r²SCAN run on hexagonal Pd₅La (#191) finished: magnetization M = 0.00 μB per atom
r²SCAN run on tetragonal FeLi₄O₅ (#87) finished: magnetization M = 0.20 μB per atom
HSE06+D3 run on trigonal BrCl (#144) finished: magnetization M = 0.00 μB per atom
GGA-PBEsol run on cubic Cd₂CaLi (#225) finished: magnetization M = 0.00 μB per atom
r2SCAN+rVV10 run on monoclinic As₂O₃ (#7) finished: magnetization M = 0.00 μB per atom
r2SCAN+rVV10 run on orthorhombic Sc₂BaTe₄ (#62) finished: magnetization M = 0.00 μB per atom
r2SCAN+rVV10 run on hexagonal HgK₆Se₄ (#186) finished: magnetization M = 0.00 μB per atom
r2SCAN+rVV10 run on PbICl (Pnma) finished: magnetization M = 0.00 μB per atom
r2SCAN+D4 run on monoclinic AsOBr (#4) finished: magnetization M = 0.00 μB per atom
r²SCAN run on monoclinic VCdAgO₄ (#8) finished: magnetization M = 0.00 μB per atom
r2SCAN+rVV10 run on monoclinic Nb₂O₃Br₃ (#5) finished: magnetization M = 0.00 μB per atom
r²SCAN run on Cd3Sc2Ge3O12 (Ia-3d) finished: magnetization M = 0.00 μB per atom